Task: estimate the DFT (r2SCAN) result for Mo_In in zinc-blende indium monoarsenide (q = +1, 2 unpaired spins).
Answer: Mo displacement from the ideal lattice site 0.00 Å